Computed values

hexagonal Lu1 Te1 (space group #187)
functional: WC
density of states within about 0.2 eV of the Fermi energy: 1.009 states/eV per atom
average electron speed at the Fermi level: 3.746 10⁵ m/s

tetragonal Ag1 Si2 Zr1 (space group #129)
functional: DFT (PBEsol)
density of states within about 0.2 eV of the Fermi energy: 0.426 states/eV per atom
G_Hill: 78.94 GPa
aggregate Young's modulus Y (VRH): 197.6 GPa
second-order elastic constant C11: 226.5 GPa
second-order elastic constant C12: 116.2 GPa
second-order elastic constant C13: 84.11 GPa

trigonal Ir1 O1 Sr6 (space group #162), on the lattice of Ba6IrO
functional: DFT (PBEsol)
remark: doubtful: the average over energy may be far from the value at the Fermi level itself, and can even change the other way
density of states within about 0.2 eV of the Fermi energy: 0.690 states/eV per atom

orthorhombic Ir1 Rh1 V2 (space group #65), +3.6% shear strain between [100] and [001]
functional: r2SCAN meta-GGA
density of states within about 0.2 eV of the Fermi energy: 0.549 states/eV per atom
E_strained − E_unstrained: 4.191 meV/atom
shear stress σs: 2.749 GPa

cubic Cd1 Pd7 (space group #225), +2.4% biaxial strain in the (110) plane, other dimensions held
functional: DFT-LDA
density of states within about 0.2 eV of the Fermi energy: 1.553 states/eV per atom

CuCo2Sn2 (space group Pmma), +1.6% biaxial strain in the (100) plane
functional: r2SCAN meta-GGA
density of states within about 0.2 eV of the Fermi energy: 0.497 states/eV per atom
spin polarisation near the Fermi level: -12.49 %
maximum atom-resolved spin moment: 0.993 μ_B

Sc5Co4In (space group P4/mmm)
functional: r2SCAN meta-GGA
remark: doubtful
density of states within about 0.2 eV of the Fermi energy: 0.338 states/eV per atom
spin polarisation near the Fermi level: 17.53 %

trigonal Cu2 La1 Si2 Y1 (space group #164)
functional: DFT (PBEsol)
density of states within about 0.2 eV of the Fermi energy: 0.358 states/eV per atom
G_Hill: 58.36 GPa
aggregate Young's modulus Y (VRH): 145.8 GPa
second-order elastic constant C11: 200.1 GPa
second-order elastic constant C12: 52.80 GPa
second-order elastic constant C13: 69.90 GPa